compound  space group  experiment  method  result
Cu$_{2}$FeIrO$_{4}$  P$\bar{3}$m1, #164  -  HSE  calculated least direct gap 1.58 eV; calculated band gap with spin-orbit coupling 1.43 eV
Cu$_{3}$ZnF$_{8}$  P1, #1  -  r²SCAN  volume 12.3 Å³ per atom
Mn2Pt9Ga  P4/mmm  -  r²SCAN  states at the Fermi level 0.75 per eV per atom
NiIrSb6  C2/m  -  r2SCAN+rVV10  electrons per atom (filled shells, Ni 3d) 8.9; band centre from the Fermi level (filled shells, Ni 3d) -2.84 eV; electrons per atom (filled shells, Ir 5d) 8.2; band centre from the Fermi level (filled shells, Ir 5d) -3.61 eV; electrons per atom (filled shells, Sb 5s) 1.7; band centre from the Fermi level (filled shells, Sb 5s) -9.91 eV
Ba$_{2}$AlTeO$_{6}$  R$\bar{3}$m, #166  -  r²SCAN  mean Bader charge (Ba) 1.62 e; mean Bader charge (Al) 2.56 e; mean Bader charge (Te) 2.88 e; mean Bader charge (O) -1.45 e
Pd$_{2}$ZnAl$_{6}$  C2/m, #12  -  r²SCAN  resistivity times mean free path along worst axis 18.0 ×10⁻¹⁶ Ω m²
CaGaNpCl6  P-31c  -  r2SCAN+U  other spins edge below the valence band top 0.87 eV; other spins edge above the conduction band bottom 0.76 eV
NbRu2Au  P4/mmm  -  r²SCAN  states at the Fermi level per eV per atom of its element (Nb 4d) 0.21; states at the Fermi level per eV per atom of its element (Ru 4d) 0.79; states at the Fermi level per eV per atom of its element (Au 5d) 0.14
YSc$_{5}$In$_{3}$  P6$_{3}$/mcm, #193  -  r²SCAN  field gradient Vzz (Y) 0.26 ×10²¹ V/m²; field gradient's asymmetry (Y) 0.00; field gradient Vzz (In) -4.05 ×10²¹ V/m²; field gradient's asymmetry (In) 0.96; quadrupole coupling size (In) 75.5 MHz; highest NQR line (In) 11.6 MHz
Al$_{2}$Te$_{3}$  Cc, #9  Al2Te3 (phase not stated): band gap = 2.5 eV; Al2Te3 (wurtzite, P63mc): optical gap = 2.2 eV (300 K)  r2SCAN+rVV10  calculated least direct gap 1.89 eV; calculated band gap with spin-orbit coupling 1.59 eV
ordered Ba$_{0.5}$Ca$_{0.5}$RhGe  P4mm, #99  -  r2SCAN+rVV10  unscreened plasma energy of free electrons 2.93 eV; least unscreened plasma energy over polarisations 2.77 eV; lowest plasmon 10.43 eV; sunlight absorbed by an opaque piece 52 %; daylight through a 10 nm film 33 %; width of hyperbolic range 0.00 eV
Na$_{3}$Ag$_{3}$CuCl$_{8}$  C2/m, #12  -  r2SCAN+U  volume 22.7 Å³ per atom